When Ag8Cd16Al7SbS32 (#121) is calculated with HSEsol, the formation energy per atom is -0.77 eV per atom. We ran r²SCAN on Na2Te4O9 (#2) and found that its formation energy per atom is -1.30 eV per atom.